DFT results

Compound	System	Method	Remark	Zero-point energy contribution to the forward reaction barrier for hydrogen (¹H) [eV]	Zero-point vibrational energy (ZPVE) correction to the forward barrier height, deuterium case [eV]	ZPE(transition state) − ZPE(final state) for hydrogen [eV]	Zero-point correction to the reverse barrier with deuterium [eV]	ZPE(final state) − ZPE(initial state), H isotope [eV]	Zero-point energy correction to the reaction energy, with deuterium [eV]
germanium dangling bond with two Si back-bonds and one Ge back-bond near the SiO₂/Si₀.₅Ge₀.₅(001) interface, Si₀.₅Ge₀.₅ relaxed	0.5 Å into the Si0.5Ge0.5 from interface 2, total charge 0, reaction: Ge• + H2 → Ge-H + H	r²SCAN	one path at one site in one model; the released atom ends up bonded, not free; more than one step, with one saddle converged; only H's modes are counted; the same calculation in HSE06 missed its lab check	-0.082	-0.058	-0.184	-0.130	0.101	0.072
an N dangling bond (backed by two Si) near the interface of Si3N4 on the polar faces of GaN	2.4 Å into the amorphous Si3N4 from interface 2, the N face, (000-1), of GaN against Si3N4, total charge +1, reaction: N-H + H on an anion → bare N + H2	r²SCAN	one path at one site in one model; a lower spin state wasn't relaxed; only H's modes are counted; not checked against measurements	-0.331	-0.234	-0.102	-0.072	-0.229	-0.162
a regular O atom near the interface of amorphous SiO2 on amorphous InGaZnO4 (model 2)	5.7 Å into the amorphous SiO2 from interface 1, total charge +1, reaction: O-H → H on another O, sought towards the channel's middle	r²SCAN	one path at one site in one model; may include a change elsewhere in the stack; only H's modes are counted; not checked against measurements	-0.117	-0.083	-0.129	-0.091	0.012	0.009
dangling bond of Si3≡C• type near the SiO₂/4H-SiC(112̄0) interface	0.8 Å into the 4H-SiC from interface 1, total charge 0, reaction: C• + H2 → C-H + H	r²SCAN	one path at one site in one model; only H's modes are counted; the same calculation in HSE06 missed its lab check	-0.116	-0.082	-0.066	-0.047	-0.051	-0.036
Si(110)/SiO₂ system	Si dangling bond (backed by three Si, a centre of the Pb family) near the interface, 0.9 Å into the Si from interface 1, total charge 0, reaction: Si• + HF → Si-F + H	r²SCAN	one path at one site in one model; the released atom ends up bonded, not free; only H's modes are counted; not checked against measurements	-0.236	-0.167	-0.091	-0.065	-0.145	-0.102
O vacancy in the vicinity of the a-In₃GaZn₂O₈/a-HfO₂ interface	2.9 Å into the amorphous In3GaZn2O8 from interface 1, total charge +2, reaction: H in the O vacancy + H on a nearby anion → the vacancy + H2	r²SCAN	one path at one site in one model; an end point may not be fully relaxed; more than one step, with one saddle converged; only H's modes are counted; not checked against measurements	-0.127	-0.090	-0.087	-0.062	-0.039	-0.028